{"compound": "CuAu-I ordered As2GaIn", "space_group": "P-4m2", "method": "r2SCAN", "volume [Å³/atom]": 26}